Computed values

DFT (PBEsol) predicts that a substitutional Ir impurity at the Co site (IrCo) in FeCoAl2 (space group P4/mmm, #123) (1 in every 8 substituted) has a N(E) within ~0.4 eV of EF of 0.749 states/eV per atom, a spin polarisation near the Fermi level of -36.40 %, a net spin magnetisation per cell of 3.85 μB and a maximum local spin moment of 0.574 μB.

DFT (PBEsol) predicts that TaV4S8 (space group C2/m, #12) (remark: doubtful: it relaxed to a cell whose proportions differ from the given one's by over 8%) has a magnetic moment per atom of 0.03 μB/atom.

DFT-LDA predicts that Cd substituting for Mg in MgRhPdZn (space group F-43m) (1 in 8) has a N(E) within ~0.4 eV of EF of 0.288 states/eV per atom.

HSE06 hybrid DFT gives a neutral Ge antisite on the Si site (GeSi) in SnGeSi4N8 (space group I-4, #82) (28-atom host supercell) a calculated max. energy gap near EF of 4.138 eV and a calculated electronic gap between occupied and empty levels of 4.138 eV.

DFT (PBEsol) predicts that a neutral missing O atom (VO) (site 3 of 6) in CsP2H3O6 (space group P-1, #2) (24-atom supercell, elemental reference states) has a formation energy of 4.25 eV.

r2SCAN meta-GGA predicts that a Pt6Ni5Zn(001) slab (space group Immm, #71) (film 17.2 angstroms in thickness) has a calculated energy gap of 0.00 eV.

r2SCAN meta-GGA gives a neutral missing Pt atom (VPt) (site 3 of 3) in SrPt3 (space group R-3m, #166) (36-atom host supercell) a N(E) within ~0.4 eV of EF of 0.547 states/eV per atom.

r2SCAN+rVV10 predicts that As substituting for C in H3Sn2PCO3Cl2 (space group P-1) (1 in 4) has a substitution energy E_sub of 3.48 eV.

DFT (PBEsol) predicts that RbLiZnO2 (space group C2/m, #12) has a lowest ω_opt(Γ) (< 0 if imaginary) of 51.33 1/cm.

DFT (PBEsol) gives KFeCl3 (space group C2/m, #12) a ΘD (elastic) of 176.0 K.

r2SCAN meta-GGA gives Ni2CuAgIn2 (space group Amm2, #38) a N(E) within ~0.4 eV of EF of 0.420 states/eV per atom.

r2SCAN-L gives a neutral missing Al atom (VAl) (5-fold site) in LaAg2Al2 (space group P4/nmm, #129) (40-atom host supercell) a N(E) within ~0.4 eV of EF of 0.610 states/eV per atom.

r2SCAN meta-GGA predicts that a Ba2Pd6GaAs(11-20) slab (space group R-3m, #166) (film 9.9 angstroms in thickness) has a specific surface energy of 0.98 J/m2.

DFT (PBEsol) predicts that KAs2 (space group C2/m) has an effective mass of electrons of 0.16 m₀.

r2SCAN meta-GGA gives Zr3TaC2N2 (space group R-3m, #166) a N(E) within ~0.4 eV of EF of 0.290 states/eV per atom.

r2SCAN meta-GGA predicts that a substitutional vanadium impurity at the Ti site (site 2 of 2) in TiSiC2 (space group R3m, #160) (1 in every 8 substituted) has a net spin magnetisation per cell of 0.996 μB and a maximum local spin moment of 0.214 μB.

r2SCAN meta-GGA predicts that Ca3Cu2O5 (space group Immm, #71) has an a of 3.215 Å, a b lattice parameter of 3.800 Å and a unit-cell edge length c of 19.79 Å.

r2SCAN meta-GGA gives Fe5Sn (space group P2/m) a N(E) within ~0.4 eV of EF of 0.595 states/eV per atom, a spin polarisation near the Fermi level of -44.08 % and a maximum local spin moment of 2.733 μB.

SCAN+rVV10 predicts that Ba2HfZrF12 (space group C222) (remark: doubtful: it includes the strain energy of another functional's geometry) has a ΔHf of -4.24 eV per atom.

SCAN gives the (001) surface of Na4SnSe4 (space group P-421c) (14.5 Å film) (remark: doubtful: it includes the strain energy of another functional's geometry) a specific surface energy of 0.37 J/m2.

MACE-MPA-0+D3(BJ) (machine-learned potential) predicts that a neutral Mg vacancy (site 1 of 2) in Mg3ZnO4 (space group C2/c) (32-atom cell, from the pure elements) has a formation energy of 6.88 eV.

DFT (PBEsol) gives Si4CSnGe2 (space group Cm) a ΔHf of 0.33 eV per atom.

HSE06 hybrid DFT gives a substitutional Gd impurity at the Y site (GdY) in Y2ScIn3Se6 (space group C2/m, #12) (1 in every 6 substituted) a substitution energy E_sub of 0.22 eV.

HSE06 hybrid DFT gives a thin (100)-oriented layer of Fr4OCl2 (thickness t ≈ 14 Å (ordered-cell indices)) an EA of 1.37 eV.